Calculations on LiSbC2O6 (space group R-3) with r²SCAN yield a net magnetic moment μ of 0.00 μB/atom.
With r2SCAN+rVV10, we obtain for rhombohedral perovskite cesium germanium chloride a hydrostatic piezoelectric coefficient d_h of 26.6 pC/N, an algebraically smallest principal piezoelectric strain constant under a polar-axis field of 6.6 pC/N, a largest shear piezoelectric strain constant of 15.3 pC/N and a largest squared coupling factor of the thickness-shear mode of 3.7 %.
With PBEsol, fully quasi-harmonic, we obtain for BiCdLi (space group F-43m) a fully quasi-harmonic average linear thermal expansivity at 300 K using the PBEsol functional of 19.1 ppm/K.
With rev-vdW-DF2, we obtain for CuSr (space group P63/mmc) a density of 4.13 g/cm³, an energy relative to competing phases of -25 meV atom⁻¹ and an electronic density of states at the Fermi level N(E_F) of 0.57 per eV per atom.
With r²SCAN, we obtain for hafnium oxysulfide (HfOS) (space group P213) an electron effective mass m* of 1.26 m_0.
Calculations on In2Zn3Ge3N8 (space group Pc) (start: r²SCAN) with GW (G0W0@r2SCAN) yield a calculated electronic band gap of 2.39 eV.
With PBEsol, we obtain for SrZnGeO4 (space group I-4) a largest longitudinal piezoelectric stress constant of 0.59 C/m2, a maximum d_33 over all orientations of 8.9 pC/N, a peak longitudinal piezo voltage constant g of 91.5 mV m/N, a maximum shear piezoelectric coefficient over all crystal orientations of 22.0 pC/N, a hydrostatic piezoelectric coefficient d_h of 0.0 pC/N and a maximum thickness-extensional electromechanical coupling coefficient k_t² of 3.5 %.
Calculations on NbCO4 (space group Cmm2) with r2SCAN+D4 yield a mean atomic volume of 15.3 Å^3/atom.
With PBEsol, we obtain for Pb3Tl3Sr2 (space group P-6m2) a mean atomic volume of 29.8 Å^3/atom.
With r2SCAN+rVV10, we obtain for elpasolite cesium silver bismuth bromide a density of 4.97 g/cm³, an energy relative to competing phases of -5 meV atom⁻¹ and an E_coh per atom of 2.92 eV per atom.
Calculations on AlAg2BS4 (space group P2221) with r²SCAN yield a mean atomic volume of 18.6 Å^3/atom.
Calculations on CuMgGaTe3 (space group C2221) with HSE06 yield a calculated smallest direct band-gap energy E_g,dir of 1.67 eV and a density of 5.05 g/cm³.